DFT results

VRuO2F6 (space group No. 1) | r2SCAN+rVV10 | largest atomic magnetic moment: 1.44 Bohr magnetons | magnetic polarization J: 0.00 T | energetic preference for ferromagnetism over the lowest-lying alternative ordering: -27 meV per magnetic atom